First-principles data

## N on C's site near the interface of nitrided SiO2 on the polar faces of 4H-SiC, 3.8 Å into 4H-SiC from interface 1, Si face (0001) of 4H-SiC against nitrided SiO₂
TASK results
remark: one site in one model; shallow levels aren't counted
favoured charge state with the Fermi energy at the 4H-SiC VBM: 1 e
q(EF = EC), 4H-SiC: -1 e